DFT results

1. Co3NiCu3Zn (P-6m2): DFT-PBE density of states within about 0.2 eV of the Fermi energy 0.815 states/eV per atom, spin polarization near E_F -54.30 %, largest atomic spin magnetic moment 1.520 μ_B
2. SbAlP2 (P-4m2): DFT (r2SCAN) density of states within about 0.2 eV of the Fermi energy 0.308 states/eV per atom, average band velocity magnitude at E_F 5.199 10⁵ m/s
3. Sr2HfNbO6 (P4/mmm): DFT (r2SCAN) density of states within about 0.2 eV of the Fermi energy 0.247 states/eV per atom
4. HfSiSe4 (P-4m2): DFT-PBE density of states within about 0.2 eV of the Fermi energy 0.169 states/eV per atom
5. europium telluride (EuTe) (Fm-3m), uniaxial strain ε = -2% along [111]: DFT-PBE (remark: doubtful) density of states within about 0.2 eV of the Fermi energy 0.599 states/eV per atom, spin polarization near E_F 83.27 %
6. SnCdTiTe4 (R3m): DFT (r2SCAN) density of states within about 0.2 eV of the Fermi energy 0.444 states/eV per atom, spin polarization near E_F 62.26 %, largest atomic spin magnetic moment 0.494 μ_B
7. silver antimonate (AgSbO3) (Pm-3m): DFT (r2SCAN) (remark: doubtful) density of states within about 0.2 eV of the Fermi energy 0.076 states/eV per atom
8. MnCo3Ni (R3m), at 2 GPa: DFT (r2SCAN) density of states within about 0.2 eV of the Fermi energy 0.910 states/eV per atom, spin polarization near E_F -51.21 %, largest atomic spin magnetic moment 2.739 μ_B
9. TiTaN2 (P-3m1), at 15 gigapascals: DFT-PBEsol density of states within about 0.2 eV of the Fermi energy 0.519 states/eV per atom, average band velocity magnitude at E_F 3.704 10⁵ m/s
10. L12 Au3Ni (Pm-3m), at 4 gigapascals: DFT-PBE (remark: doubtful) density of states within about 0.2 eV of the Fermi energy 0.621 states/eV per atom
11. Hf5CN4 (R-3m), -0.8% equibiaxial strain in (0001): DFT (LDA) density of states within about 0.2 eV of the Fermi energy 0.288 states/eV per atom
12. ordered EuSe0.5Te0.5 (R-3m): DFT-PBEsol (remark: doubtful) density of states within about 0.2 eV of the Fermi energy 0.614 states/eV per atom, spin polarization near E_F 85.33 %
13. ZrRuN2 (P4/mmm): DFT (r2SCAN) density of states within about 0.2 eV of the Fermi energy 0.559 states/eV per atom, average band velocity magnitude at E_F 3.434 10⁵ m/s, spin polarization near E_F -48.70 %, largest atomic spin magnetic moment 0.352 μ_B
14. Pb2GeSi5 (Cm): r²SCAN+rVV10 density of states within about 0.2 eV of the Fermi energy 0.069 states/eV per atom
15. ordered Ge0.5Si0.5PCl (Pmm2): optB86b-vdW density of states within about 0.2 eV of the Fermi energy 0.340 states/eV per atom
16. NbReS3Te (P3m1): PBE+D3(BJ) density of states within about 0.2 eV of the Fermi energy 0.963 states/eV per atom